Computed values

V7W2Mo2 (space group #12) by DFT (r2SCAN) => net spin moment (with spin-orbit coupling) 1.53 μB per formula unit
KU2O6 (space group F-43m) by r2SCAN+U => net spin moment (with spin-orbit coupling) 0.94 μB per formula unit
La8PtAs3Te4 (space group R-3m) by r2SCAN+rVV10 => net spin moment (with spin-orbit coupling) 2.02 μB per formula unit
Sr6PtSb2 (space group #189) by r2SCAN+rVV10 => net spin moment (with spin-orbit coupling) 0.77 μB per formula unit
La5AuGe2 (space group #140) by DFT (r2SCAN) => net spin moment (with spin-orbit coupling) 0.54 μB per formula unit
Cu2TaSe4 (space group #111) by r2SCAN+rVV10 => net spin moment (with spin-orbit coupling) 0.66 μB per formula unit
La8Ir4Pd (space group #12) by DFT (r2SCAN) => net spin moment (with spin-orbit coupling) 0.24 μB per formula unit
TlBa2F8 (space group #44) by DFT (r2SCAN) => net spin moment (with spin-orbit coupling) 1.00 μB per formula unit